Simulation summary

Within r2SCAN+rVV10, a hexagonal wurtzite Al0.86Sc0.14N(0001) slab between the N-terminated (111) surfaces of two VN electrodes shorted together (8 cation planes thick, ordered alloy with zigzag chains of the rarer cation, rock-salt VN strained to fit the film, abrupt single-domain model, at the interface that the polarization points toward) (remark: not checked against measurements; an electrode reconstructed) is found to have an areal density of contacts from the film's Sc to the electrode's V of 4.9 per nm², a shortest length of contacts from the film's Sc to the electrode's V of 2.85 Å, a mean length of contacts from the film's Sc to the electrode's V of 3.47 Å, an areal density of contacts from the film's Al to the electrode's V of 4.9 per nm², a shortest length of contacts from the film's Al to the electrode's V of 2.99 Å and a mean length of contacts from the film's Al to the electrode's V of 3.01 Å.